DFT results

La<sub>2</sub>Ni<sub>4</sub>GeSb<sub>3</sub> (space group P-4m2) | r²SCAN+SOC | calculated E<sub>gap</sub> 0.00 eV
ordered Rb<sub>0.5</sub>Li<sub>1.5</sub>S (space group C2/m) | DFT-HSE06 | volume per atom 20.6 Å^3/atom
La<sub>2</sub>InO<sub>2</sub> (space group I4/mmm), biaxially strained by +1.6% in the (001) plane, cell otherwise fixed | DFT-r2SCAN (remark: doubtful: the average over energy may be far from the value at the Fermi level itself, and can even change the other way) | electronic density of states near the Fermi level (within about 0.2 eV) 0.905 states/eV per atom
ordered TaSb<sub>0.5</sub>As<sub>0.25</sub>P<sub>0.25</sub> (space group P-3m1), cell parameters taken from Hf<sub>4</sub>Sb<sub>2</sub>AsP | DFT-HSE06 | calculated E<sub>gap</sub> 0.00 eV
Sc<sub>2</sub>Rh<sub>4</sub>Au<sub>2</sub>B (space group I4/mmm) | DFT-r2SCAN | volume per atom 14.9 Å^3/atom
AgFeBr<sub>2</sub>I<sub>2</sub> (space group C2) | DFT-PBEsol | total magnetic moment per atom 0.00 Bohr magnetons per atom
PbGeSeO<sub>6</sub> (space group P312), uniaxial strain ε = +0.75% along [0001] | DFT (LDA) | volume per atom 12.6 Å^3/atom
PtTiGeSi (space group P4mm) | DFT-PBEsol | heat of formation -0.52 eV per atom
MnS2 (space group P-3m1) | RPA@PBEsol (remark: doubtful: it includes the strain energy of another functional's geometry) | heat of formation -0.72 eV per atom; vs lab value: MnS2 (Pa-3): formation enthalpy = -224 kJ/mol (298 K)
Xe (space group Im-3m) | r²SCAN+D3(BJ) | conduction-band effective mass 0.41 m0
tetragonal Cu<sub>2</sub>CdGeSe<sub>4</sub>, (001) in-plane biaxial strain of -1% | DFT-r2SCAN | volume per atom 23.0 Å^3/atom
MnCo<sub>4</sub>Pd (space group P2/m) | SevenNet-0 (machine-learned potential) (remark: without LO-TO splitting) | ω<sub>max</sub>(Γ) 317 cm⁻¹
VCoFe (space group P4/nmm) | LAK (remark: doubtful) | electronic density of states near the Fermi level (within about 0.2 eV) 0.732 states/eV per atom | spin polarisation of the electronic states near the Fermi level -53.15 % | maximum atom-resolved spin moment 2.814 μ_B
Fe<sub>2</sub>PtNi<sub>9</sub> (space group P4/mmm) | EAM (force field) (remark: without LO-TO splitting) | ω<sub>max</sub>(Γ) 309 cm⁻¹
TiRh<sub>4</sub>In<sub>3</sub> (space group I4/mmm) | MACE-MPA-0 (machine-learned potential) (remark: doubtful: it relaxed to a cell whose proportions differ from the given one's by over 8%) | volume per atom 16.5 Å^3/atom
Rb<sub>2</sub>AgLaCl<sub>6</sub> (space group Fm-3m), (110) in-plane biaxial strain of -1.5% | PBEsol+D3 | calculated E<sub>gap</sub> 3.21 eV
Ti<sub>5</sub>RuFe<sub>4</sub> (space group P4/mmm), uniaxial strain ε = +1.6% along [110] | DFT-r2SCAN | volume per atom 13.2 Å^3/atom
defect chalcopyrite HgGa<sub>2</sub>Se<sub>4</sub>, uniaxial strain ε = +2% along [001] | DFT-r2SCAN | volume per atom 26.3 Å^3/atom
Hf<sub>2</sub>RuIr (space group Fm-3m) | MACE-MPA-0 (machine-learned potential) | compression modulus 186 GPa
C<sub>18</sub>H<sub>15</sub>NO<sub>2</sub> (space group P2<sub>1</sub>) | M08-SO | calculated lowest direct band-gap energy E<sub>dir</sub> 7.259 eV
Mn<sub>3</sub>Pt<sub>4</sub>Cu (space group P4/mmm) | DFT-r2SCAN (remark: not the ground state; doubtful: it relaxed to a cell whose proportions differ from the given one's by over 8%) | compression modulus 184 GPa
Sr<sub>2</sub>GeO<sub>2</sub>Te<sub>2</sub> (space group C2/m), under 1.5 GPa pressure | DFT-r2SCAN | volume per atom 22.6 Å^3/atom
wurtzite ZnSe | optB88-vdW | hole eff. mass (directional harmonic avg.) 0.243 m0; vs lab value: ZnSe (zincblende, F-43m): hole mass = 0.6 m_e (300 K)
BaZnInGa<sub>2</sub> (space group Imm2) | DFT-HSE06 | calculated E<sub>gap</sub> 0.00 eV